| Crystal | Space group | System | Theory | Remark | Result |
|---|---|---|---|---|---|
| Cs2MgCdBr6 | #225 | - | mBEEF | doubtful | hole eff. mass (directional harmonic avg.) 1.307 m₀ |
| Ca2RhCuGa | #44 | pressure: 0.5 GPa | PBEsol | - | mean density of states in a window of roughly ±0.2 eV centred on E_F 0.509 states/eV per atom |
| argutite (GeO2) | - | +3.6% shear, axes [001] and [100] | r2SCAN | - | strain energy 5.952 meV/atom; stress in shear 5.683 GPa |
| BaSnF6 | #166 | uniaxially strained by +2% along [11-20] | SevenNet-0 (machine-learned potential) | - | strain energy 0.934 meV/atom; tension-positive uniaxial stress 0.916 GPa |
| HfRh | #11 | - | optB88-vdW | - | mean density of states in a window of roughly ±0.4 eV centred on E_F 0.627 states/eV per atom |
| CuHg2BS4 | #82 | uniaxially strained by -0.75% along [100] | PBEsol | without LO-TO splitting | top zone-centre optical mode 617 1/cm |
| Ni3In2Ge | P6/mmm | -1.6% biaxial strain in the (11-20) plane | optB86b-vdW | - | mean density of states in a window of roughly ±0.2 eV centred on E_F 0.553 states/eV per atom |
| ZrTaP | #189 | - | PBEsol | - | wavenumber of the lowest-lying optical phonon at the Brillouin zone centre (negative if imaginary) 93.55 1/cm |
| Mg3BN3 | #123 | pressure: 10 GPa | PET-OMAD-S (machine-learned potential) | - | modulus of rigidity (Hill average) 63.53 GPa; Hill-averaged Young's modulus 168.6 GPa; elastic modulus C11 328.4 GPa; elastic modulus C12 75.76 GPa; elastic modulus C13 85.85 GPa; elastic modulus C33 308.8 GPa |
| spinel Ni2GeO4 | - | pressure: 16 GPa | r2SCAN | - | wavenumber of the lowest-lying optical phonon at the Brillouin zone centre (negative if imaginary) 176.0 1/cm |
| monoclinic Cu2GeS3 | #9 | -0.75% biaxial strain parallel to (001) | PBEsol | without LO-TO splitting | top zone-centre optical mode 395 1/cm |
| Al4PAs2Sb | #25 | - | PBEsol | - | formation energy per atom -0.37 eV per atom |
| ordered Zn0.25Hg0.75S | #38 | - | r2SCAN | - | average distance from Hg to its 4 nearest neighbors 2.562 Å |
| Be2ZnCdTe4 | Pm | - | HSE06 | - | calculated band gap 2.50 eV |
| Si4GeSn3 | Cmm2 | +3% biaxial strain in the (001) plane | r2SCAN | - | distance from silicon to the furthest atom in its first coordination sphere 2.617 Å; lattice strain Δd/d_0 of the (001) planes -2.442 % |
| Y3Ru2In | #123 | +2% (110) biaxial strain, out-of-plane dimension fixed | SevenNet-l3i5 (machine-learned potential) | without LO-TO splitting | top zone-centre optical mode 176 1/cm |
| Hg3CdSe2Te2 | #25 | - | PBEsol | - | modulus of rigidity (Hill average) 13.66 GPa; Hill-averaged Young's modulus 37.29 GPa; ν_VRH 0.365; aggregate compressional wave velocity V_P 2.941 km/s; transverse sound velocity v_t of the polycrystalline aggregate 1.355 km/s; Debye temperature Θ_D from the average sound velocity 144.0 K |
| RuPd2NiGe2 | #115 | - | PBEsol | - | volume per atom 14.1 Å3/atom |
| Ti4W | #87 | - | vdW-DF-C09 | - | mean density of states in a window of roughly ±0.2 eV centred on E_F 1.595 states/eV per atom |
| GeSi11C2 | R3m | -1.6% uniaxial strain along [0001] | PBEsol | - | wavenumber of the lowest-lying optical phonon at the Brillouin zone centre (negative if imaginary) 55.78 1/cm |
| Mg2Cd2Se3S | #1 | - | optPBE-vdW | - | formation energy per atom -0.97 eV per atom |
| BaZrAs2O8 | #147 | - | SevenNet-0 (machine-learned potential) | - | wavenumber of the lowest-lying optical phonon at the Brillouin zone centre (negative if imaginary) 38.78 1/cm |
| VMn3 | Pm-3m | - | LDA | without LO-TO splitting | top zone-centre optical mode 383 1/cm |
| K2RbBiF6 | #146 | - | PBEsol | - | Debye temperature Θ_D from the average sound velocity 193.8 K |